Relaxed structures from a DFT study of Cd on Al's site at the P core of the 30° Shockley partial in AlP (F-43m)

They can include metastable forms and reference structures, such as a clean host or a free molecule. Learned potentials proposed many of the starting structures, and made any amorphous part.

The defect in the dipole's cell (Al287CdP288, charge -1), relaxed in r2SCAN:
576
Lattice="20.7067 -18.9869 0.9243 19.6401 18.9869 -0.847 0 0 15.4947" pbc="T T T"
P 12.081 9.096 -0.366
Al 14.321 9.867 -0.255
Al 27.749 9.881 -0.303
P 16.6 5.913 -0.203
P 23.326 5.918 -0.163
Al 18.833 6.698 -0.166
Al 25.546 6.718 -0.209
P 18.817 9.07 -0.184
P 25.525 9.077 -0.222
Al 21.053 9.861 -0.175
P 14.345 12.251 -0.237
Al 16.595 13.024 -0.16
Al 23.295 13.025 -0.168
P 21.171 2.754 -0.082
Al 23.384 3.552 -0.096
P 21.059 12.229 -0.144
P 16.645 15.4 -0.081
P 23.314 15.388 -0.093
Al 18.898 16.202 -0.051
Al 14.662 0.385 0.01
Al 21.303 0.387 0.037
Al 12.555 -2.809 0.244
Al 25.93 -2.776 0.24
P 28.289 -6.71 0.376
Al 10.372 -6.071 0.442
P 10.399 -3.759 0.446
P 30.557 -3.491 0.388
Al 30.536 -5.899 0.467
P 8.109 -6.76 0.576
Al 5.904 -2.787 0.707
Al 32.827 -2.734 0.777
P 5.942 -0.43 0.917
Al 3.787 0.412 0.949
P 39.733 -0.408 1.01
P 32.969 -0.359 1.113
Al 37.536 0.4 1.058
P 4.048 2.775 1.177
Al 6.353 3.495 1.228
P 6.426 5.893 1.326
Al 33.309 3.631 1.413
P 33.354 5.983 1.459
Al 8.689 6.689 1.479
Al 10.938 9.88 1.549
P 9.269 -0.606 1.615
P 31.081 2.926 1.58
P 13.216 5.903 1.636
Al 28.877 6.777 1.613
P 28.875 9.121 1.62
P 11.126 2.644 1.722
Al 13.293 3.513 1.75
P 26.673 5.932 1.72
Al 15.451 6.691 1.719
P 15.45 9.074 1.693
Al 24.408 9.871 1.724
P 17.812 2.76 1.823
P 24.51 2.758 1.847
Al 20.034 3.547 1.842
Al 26.717 3.568 1.794
P 19.973 5.917 1.778
Al 22.2 6.708 1.774
P 22.178 9.075 1.759
Al 17.692 9.857 1.75
P 17.708 12.233 1.778
P 24.409 12.232 1.752
Al 19.95 13.025 1.8
P 28.999 -0.424 1.907
P 19.989 15.396 1.876
Al 22.231 16.206 1.862
P 15.764 -0.406 1.981
P 22.423 -0.41 1.994
Al 11.404 0.336 1.961
Al 17.964 0.394 1.967
Al 24.631 0.391 1.981
P 18.066 -16.216 2.111
Al 20.309 -15.415 2.081
P 20.331 -3.562 2.109
Al 15.863 -2.77 2.114
Al 22.558 -2.778 2.118
P 20.384 -13.043 2.158
Al 22.635 -12.259 2.171
Al 15.945 -12.228 2.22
P 15.946 -9.868 2.249
P 22.653 -9.882 2.198
Al 18.179 -9.082 2.201
Al 24.904 -9.11 2.247
P 18.156 -6.716 2.188
P 24.89 -6.73 2.219
Al 13.691 -5.946 2.248
Al 20.387 -5.932 2.172
P 13.661 -3.589 2.191
P 27.088 -3.565 2.205
Al 31.052 0.652 2.168
Al 27.132 -5.943 2.29
Al 9.26 -2.892 2.321
Al 29.323 -2.753 2.251
P 29.397 -9.895 2.393
Al 11.483 -9.124 2.364
P 11.485 -6.788 2.378
P 31.667 -6.704 2.431
Al 7.002 -5.96 2.532
Al 33.926 -5.948 2.616
P 7.015 -3.607 2.598
P 33.978 -3.565 2.693
Al 36.251 -2.788 2.79
Al 7.305 0.319 2.776
P 2.668 -0.409 2.852
Al 0.487 0.406 2.898
P 36.441 -0.416 2.982
Al 34.236 0.374 3.053
P 7.561 2.684 3.153
P 34.383 2.757 3.302
P 9.819 5.84 3.444
Al 32.24 6.775 3.415
Al 9.863 3.421 3.5
P 29.997 6.04 3.539
Al 12.059 6.667 3.549
P 12.066 9.069 3.506
Al 30.026 3.699 3.557
Al 14.314 9.852 3.618
Al 27.753 9.897 3.572
P 14.34 12.238 3.637
P 14.466 2.752 3.714
P 27.859 2.765 3.712
P 16.606 5.919 3.672
P 23.329 5.921 3.712
Al 18.839 6.704 3.708
Al 25.55 6.724 3.661
P 18.823 9.076 3.69
P 25.529 9.085 3.652
Al 21.059 9.868 3.699
P 21.068 12.238 3.727
Al 16.592 13.019 3.717
Al 23.305 13.039 3.701
P 21.169 2.756 3.793
Al 16.681 3.545 3.754
Al 23.385 3.554 3.775
P 16.646 15.396 3.8
P 23.342 15.404 3.769
Al 18.902 16.2 3.829
P 19.081 -0.401 3.926
P 25.755 -0.407 3.937
Al 14.618 0.384 3.896
Al 21.295 0.389 3.917
Al 27.965 0.384 3.879
P 21.4 -16.21 4.013
Al 23.659 -15.418 4.032
Al 19.197 -2.768 4.036
P 12.433 -0.448 3.958
Al 16.971 -15.417 4.064
P 17.041 -13.045 4.138
P 23.746 -13.041 4.108
Al 19.28 -12.251 4.104
P 19.293 -9.879 4.133
Al 21.533 -9.094 4.132
P 21.516 -6.721 4.115
Al 17.03 -5.922 4.125
Al 23.756 -5.942 4.142
P 16.977 -3.557 4.066
P 23.702 -3.568 4.072
Al 12.528 -2.8 4.122
Al 25.934 -2.773 4.112
Al 26.016 -12.287 4.171
P 26.034 -9.894 4.194
Al 14.828 -9.074 4.195
P 14.805 -6.715 4.189
P 30.569 -3.467 4.241
P 12.599 -9.863 4.298
Al 28.282 -9.094 4.301
P 28.293 -6.698 4.251
Al 10.351 -5.971 4.301
Al 30.54 -5.881 4.334
P 10.335 -3.631 4.282
P 8.113 -6.742 4.449
Al 5.938 -2.756 4.564
Al 32.863 -2.768 4.632
P 6.024 -0.389 4.679
Al 3.839 0.404 4.766
Al 31.127 0.652 4.777
P 39.747 -0.411 4.91
Al 37.548 0.396 4.948
P 33.187 -0.434 5.019
P 4.095 2.771 5.02
Al 6.405 3.49 5.083
P 6.429 5.888 5.186
Al 33.342 3.641 5.259
P 33.366 5.991 5.323
Al 8.692 6.653 5.351
Al 10.939 9.873 5.42
P 11.034 2.705 5.509
P 31.136 2.907 5.465
P 13.216 5.907 5.517
Al 28.88 6.791 5.487
P 28.874 9.138 5.501
P 9.127 -0.535 5.577
Al 13.262 3.523 5.602
Al 26.723 3.573 5.63
P 26.677 5.939 5.591
Al 15.457 6.693 5.594
Al 22.201 6.711 5.646
P 15.45 9.074 5.568
P 22.178 9.078 5.633
Al 17.693 9.859 5.623
Al 24.408 9.876 5.596
P 24.407 12.236 5.625
P 17.818 2.759 5.71
P 24.517 2.762 5.716
Al 20.039 3.548 5.721
P 19.973 5.918 5.653
P 17.715 12.235 5.652
Al 19.96 13.03 5.673
P 20.012 15.402 5.749
Al 22.262 16.213 5.73
P 29.208 -0.35 5.824
Al 11.228 0.343 5.847
Al 17.936 0.391 5.846
P 15.721 -0.4 5.87
P 22.429 -0.407 5.869
Al 24.638 0.395 5.852
P 18.069 -16.217 5.983
Al 20.311 -15.415 5.958
P 20.388 -13.042 6.033
Al 22.637 -12.253 6.045
Al 20.389 -5.928 6.044
P 20.333 -3.56 5.982
Al 15.837 -2.764 5.994
Al 22.56 -2.776 5.99
Al 15.955 -12.221 6.087
P 15.95 -9.862 6.118
P 22.657 -9.877 6.072
Al 18.182 -9.077 6.073
Al 24.907 -9.101 6.117
P 18.158 -6.712 6.06
P 24.902 -6.718 6.091
Al 13.673 -5.923 6.129
P 13.626 -3.566 6.08
P 27.121 -3.539 6.073
Al 29.361 -2.712 6.11
P 29.406 -9.926 6.249
Al 11.466 -9.062 6.239
Al 27.145 -5.923 6.161
Al 9.209 -2.754 6.207
P 11.445 -6.707 6.257
P 31.664 -6.709 6.298
Al 6.996 -5.946 6.402
Al 33.927 -5.966 6.495
P 7.005 -3.6 6.466
P 33.981 -3.584 6.574
Al 7.27 0.363 6.626
Al 36.252 -2.794 6.67
P 2.754 -0.399 6.719
Al 0.549 0.4 6.774
P 36.454 -0.421 6.886
Al 34.279 0.427 6.923
P 7.527 2.723 7.048
P 34.407 2.788 7.17
P 9.813 5.855 7.329
Al 32.244 6.781 7.268
Al 9.822 3.445 7.363
Al 30.004 3.67 7.381
P 30.009 6.014 7.404
Al 12.059 6.669 7.433
P 12.065 9.07 7.382
Al 27.753 9.913 7.449
P 16.599 5.916 7.548
Al 25.55 6.729 7.529
P 25.531 9.092 7.525
Al 14.315 9.848 7.497
P 14.344 12.234 7.516
P 14.422 2.753 7.573
P 27.838 2.793 7.582
Al 16.654 3.54 7.621
Al 23.389 3.558 7.642
P 23.33 5.924 7.584
Al 18.835 6.701 7.582
P 18.821 9.075 7.564
Al 21.058 9.869 7.572
P 21.072 12.24 7.603
Al 16.596 13.016 7.591
Al 23.311 13.043 7.577
Al 27.999 0.436 7.7
P 21.176 2.757 7.666
P 16.655 15.394 7.675
P 23.354 15.41 7.65
Al 18.913 16.198 7.7
P 19.08 -0.403 7.79
P 25.802 -0.399 7.797
Al 14.55 0.385 7.786
Al 21.294 0.389 7.785
P 21.427 -16.212 7.876
Al 16.997 -15.404 7.937
Al 23.693 -15.425 7.886
P 16.972 -3.56 7.932
P 23.716 -3.56 7.942
Al 19.193 -2.77 7.905
P 12.334 -0.405 7.853
P 17.049 -13.036 8.009
P 23.753 -13.047 7.977
Al 26.018 -12.284 8.037
Al 19.287 -12.243 7.977
P 19.298 -9.873 8.005
Al 21.537 -9.087 8.005
P 21.522 -6.715 7.986
Al 17.028 -5.923 7.994
Al 23.762 -5.936 8.012
Al 12.477 -2.761 8.007
Al 25.951 -2.769 7.974
P 26.035 -9.893 8.06
Al 14.828 -9.075 8.061
P 14.802 -6.718 8.053
P 28.293 -6.713 8.117
P 30.557 -3.485 8.114
P 12.593 -9.853 8.152
Al 28.288 -9.115 8.164
Al 10.317 -5.883 8.2
Al 30.538 -5.901 8.207
P 10.259 -3.52 8.207
P 8.104 -6.723 8.327
Al 5.96 -2.765 8.443
Al 32.837 -2.801 8.495
P 6.128 -0.399 8.58
Al 3.918 0.399 8.657
P 33.089 -0.415 8.813
P 39.772 -0.412 8.777
Al 37.574 0.4 8.825
P 4.095 2.773 8.896
Al 6.381 3.533 8.97
Al 33.368 3.65 9.123
P 6.421 5.92 9.063
Al 31.101 0.645 9.201
P 33.361 5.993 9.185
Al 8.69 6.661 9.244
P 10.995 2.695 9.348
P 31.125 2.93 9.329
Al 10.94 9.872 9.3
P 13.207 5.896 9.397
Al 28.884 6.778 9.352
P 15.446 9.068 9.446
P 28.876 9.127 9.367
Al 13.237 3.507 9.478
Al 26.707 3.584 9.51
P 19.97 5.917 9.526
P 26.675 5.945 9.463
Al 15.449 6.685 9.473
Al 22.197 6.711 9.518
P 22.177 9.078 9.505
Al 17.69 9.855 9.498
Al 24.407 9.877 9.469
P 17.713 12.232 9.528
P 24.409 12.239 9.504
Al 19.958 13.028 9.548
P 17.812 2.757 9.569
P 24.511 2.761 9.588
Al 20.033 3.547 9.586
P 20.01 15.401 9.626
Al 22.26 16.212 9.606
P 15.722 -0.406 9.722
P 22.444 -0.407 9.729
P 29.121 -0.39 9.725
Al 17.933 0.388 9.704
Al 24.655 0.397 9.712
Al 20.324 -15.415 9.821
P 20.338 -3.56 9.849
Al 11.198 0.347 9.82
P 18.08 -16.215 9.857
P 20.392 -13.042 9.904
Al 22.641 -12.254 9.914
P 22.658 -9.877 9.943
Al 18.184 -9.079 9.944
P 18.16 -6.714 9.927
Al 20.391 -5.929 9.915
P 13.621 -3.577 9.929
P 27.113 -3.546 9.947
Al 15.832 -2.769 9.858
Al 22.566 -2.776 9.859
Al 15.958 -12.223 9.957
P 15.95 -9.865 9.986
Al 24.908 -9.103 9.987
P 24.9 -6.719 9.962
Al 13.672 -5.931 9.991
Al 27.143 -5.933 10.029
Al 29.362 -2.772 10.002
P 29.406 -9.92 10.125
Al 11.465 -9.067 10.097
P 11.442 -6.711 10.111
P 31.664 -6.709 10.175
Al 6.998 -5.942 10.285
Al 9.227 -2.744 10.254
Al 33.925 -5.96 10.368
P 7.013 -3.595 10.361
P 33.97 -3.568 10.446
Al 36.248 -2.796 10.537
P 2.763 -0.4 10.583
Al 0.554 0.398 10.643
Al 7.224 0.394 10.582
P 36.408 -0.414 10.733
P 9.303 -0.508 10.828
Al 34.231 0.444 10.785
P 7.486 2.755 10.921
P 34.396 2.797 11.045
Al 32.248 6.766 11.141
Al 9.808 3.42 11.237
P 9.805 5.844 11.211
Al 29.976 3.668 11.288
P 30.009 6.006 11.276
Al 12.047 6.661 11.315
P 12.063 9.066 11.259
Al 27.751 9.895 11.318
P 14.441 2.739 11.433
P 16.599 5.912 11.422
Al 25.544 6.728 11.403
P 18.819 9.071 11.437
P 25.526 9.086 11.397
Al 14.31 9.851 11.372
Al 21.055 9.864 11.446
P 14.337 12.241 11.391
P 21.166 2.755 11.534
P 27.817 2.791 11.458
Al 16.66 3.537 11.486
Al 23.378 3.557 11.515
P 23.325 5.922 11.455
Al 18.833 6.698 11.456
P 21.066 12.233 11.477
Al 16.591 13.019 11.464
Al 23.302 13.034 11.453
P 16.643 15.399 11.547
P 23.335 15.399 11.53
P 19.087 -0.405 11.646
Al 21.296 0.388 11.643
Al 27.957 0.443 11.633
Al 18.902 16.201 11.571
P 21.411 -16.213 11.748
P 12.441 -0.454 11.744
P 25.777 -0.409 11.675
Al 14.619 0.372 11.672
Al 17.001 -15.405 11.81
Al 23.666 -15.422 11.752
P 23.749 -13.044 11.849
Al 19.287 -12.247 11.849
P 16.978 -3.565 11.792
P 23.711 -3.566 11.816
Al 19.197 -2.771 11.771
P 17.045 -13.037 11.883
Al 26.013 -12.273 11.922
P 19.296 -9.876 11.878
P 26.031 -9.884 11.936
Al 14.829 -9.083 11.93
Al 21.538 -9.092 11.879
P 14.806 -6.727 11.915
P 21.52 -6.719 11.859
Al 17.031 -5.928 11.861
Al 23.761 -5.942 11.888
Al 12.522 -2.799 11.887
Al 25.945 -2.781 11.857
P 12.597 -9.874 12.007
Al 28.281 -9.096 12.033
P 28.287 -6.7 11.989
P 30.553 -3.49 12.004
Al 10.348 -5.971 12.098
Al 30.537 -5.905 12.086
P 10.326 -3.634 12.142
P 8.109 -6.744 12.202
Al 5.933 -2.776 12.32
Al 32.831 -2.791 12.381
P 6.043 -0.414 12.487
P 39.739 -0.407 12.634
Al 3.858 0.403 12.556
P 33.056 -0.399 12.691
Al 37.532 0.401 12.692
P 4.043 2.776 12.76
Al 6.32 3.533 12.842
P 6.419 5.923 12.94
Al 33.358 3.646 13.018
P 11.03 2.609 13.131
P 33.356 5.99 13.065
Al 8.688 6.696 13.115
Al 31.087 0.648 13.225
P 31.112 2.935 13.22
Al 28.876 6.771 13.229
P 28.875 9.115 13.236
Al 10.938 9.88 13.173
Al 13.217 3.471 13.323
P 13.197 5.874 13.27
P 26.666 5.942 13.335
Al 15.436 6.674 13.343
P 15.444 9.061 13.316
Al 24.404 9.865 13.345
P 17.815 2.758 13.444
Al 26.69 3.584 13.398
P 19.972 5.915 13.399
Al 22.198 6.706 13.394
P 22.174 9.071 13.38
Al 17.687 9.85 13.37
P 17.708 12.228 13.398
P 24.399 12.224 13.378
Al 19.951 13.024 13.42
P 24.495 2.758 13.458
Al 20.035 3.547 13.463
P 19.996 15.397 13.496
Al 22.239 16.209 13.482
P 15.793 -0.414 13.596
P 22.415 -0.413 13.597
P 29.09 -0.402 13.606
Al 11.174 0.307 13.632
Al 17.982 0.393 13.58
Al 24.617 0.393 13.585
P 18.069 -16.216 13.735
Al 20.318 -15.417 13.701
P 20.331 -3.563 13.721
Al 15.866 -2.777 13.732
Al 22.558 -2.78 13.733
P 20.386 -13.044 13.779
Al 22.639 -12.259 13.791
Al 15.953 -12.226 13.835
P 22.656 -9.882 13.819
Al 18.18 -9.082 13.818
P 18.156 -6.717 13.801
P 24.896 -6.724 13.841
Al 20.388 -5.932 13.789
P 13.667 -3.603 13.804
P 27.104 -3.552 13.829
P 15.946 -9.868 13.861
Al 24.907 -9.107 13.869
Al 13.695 -5.956 13.867
Al 27.14 -5.938 13.912
Al 29.353 -2.778 13.897
P 29.398 -9.89 13.984
Al 11.484 -9.133 13.97
P 11.488 -6.799 13.98
P 31.665 -6.704 14.051
Al 9.218 -2.888 14.13
Al 6.99 -5.972 14.156
Al 33.92 -5.943 14.244
P 6.981 -3.625 14.238
P 33.959 -3.552 14.331
Al 36.236 -2.787 14.413
P 2.71 -0.403 14.466
Al 0.516 0.403 14.51
Al 7.052 0.377 14.502
P 36.377 -0.407 14.608
Al 34.183 0.432 14.723
P 9.184 -0.591 14.803
P 7.342 2.692 14.763
P 34.381 2.793 14.936
Al 32.243 6.753 15.033
P 9.809 5.988 15.068
P 29.997 6.014 15.149
Cd 9.78 3.424 15.16
Al 29.966 3.676 15.188
Al 12.045 6.697 15.173
P 14.429 2.746 15.306
P 27.804 2.785 15.326
Al 16.653 3.539 15.358
P 12.498 -0.453 15.525
P 19.096 -0.404 15.539
P 25.728 -0.41 15.534
Al 27.91 0.429 15.499
P 21.409 -16.212 15.63
Al 23.672 -15.424 15.646
Al 16.982 -15.407 15.689
P 23.748 -13.047 15.728
Al 19.28 -12.248 15.724
P 21.514 -6.721 15.734
Al 17.036 -5.931 15.742
P 16.988 -3.567 15.678
P 23.699 -3.569 15.69
Al 19.204 -2.771 15.652
P 17.038 -13.038 15.761
Al 26.016 -12.287 15.801
P 19.291 -9.877 15.753
P 26.033 -9.895 15.817
Al 14.83 -9.09 15.812
Al 21.533 -9.095 15.753
P 14.814 -6.733 15.802
Al 23.754 -5.944 15.764
P 12.602 -9.889 15.9
Al 28.285 -9.108 15.916
